- cubic Y2O3, Be hopping between interstitial positions, path: the lowest for long-range travel, charge +2: PBEsol (remark: a rival form or path lies close; not checked against measurements) lowest principal value of the migration dipole tensor, P_saddle − ⟨P_ground⟩ with the ground state averaged over its orientations (positive when it dilates the lattice) -12.3 eV, ΔP_2 (ΔP_1 ≤ ΔP_2 ≤ ΔP_3), principal values of the saddle-point elastic dipole minus the orientation-averaged ground-state dipole, positive = expansive -2.6 eV, largest principal value of the saddle-point elastic dipole tensor relative to the orientationally averaged ground-state dipole tensor (positive for lattice expansion) -1.5 eV
- cubic InP (F-43m, cubic), C hopping between interstitial positions, path: the lowest for long-range travel, charge 0: r2SCAN (remark: a change of spin could lower the barrier; this method missed its lab check) lowest principal value of the migration dipole tensor, P_saddle − ⟨P_ground⟩ with the ground state averaged over its orientations (positive when it dilates the lattice) -5.1 eV, ΔP_2 (ΔP_1 ≤ ΔP_2 ≤ ΔP_3), principal values of the saddle-point elastic dipole minus the orientation-averaged ground-state dipole, positive = expansive -2.1 eV, largest principal value of the saddle-point elastic dipole tensor relative to the orientationally averaged ground-state dipole tensor (positive for lattice expansion) 5.2 eV
- fcc Ni, Pd–vacancy pair moving on the Ni sublattice, path: the lowest for long-range travel: RPBE (remark: a rival form or path lies close; this method missed its lab check) lowest principal value of the migration dipole tensor, P_saddle − ⟨P_ground⟩ with the ground state averaged over its orientations (positive when it dilates the lattice) -3.8 eV, ΔP_2 (ΔP_1 ≤ ΔP_2 ≤ ΔP_3), principal values of the saddle-point elastic dipole minus the orientation-averaged ground-state dipole, positive = expansive 1.4 eV, largest principal value of the saddle-point elastic dipole tensor relative to the orientationally averaged ground-state dipole tensor (positive for lattice expansion) 7.0 eV
- Au (Fm-3m, cubic), C hopping between interstitial positions, path: the lowest for long-range travel: RPBE (remark: the same calculation in PBEsol missed its lab check) lowest principal value of the migration dipole tensor, P_saddle − ⟨P_ground⟩ with the ground state averaged over its orientations (positive when it dilates the lattice) -3.3 eV, ΔP_2 (ΔP_1 ≤ ΔP_2 ≤ ΔP_3), principal values of the saddle-point elastic dipole minus the orientation-averaged ground-state dipole, positive = expansive 0.6 eV, largest principal value of the saddle-point elastic dipole tensor relative to the orientationally averaged ground-state dipole tensor (positive for lattice expansion) 0.6 eV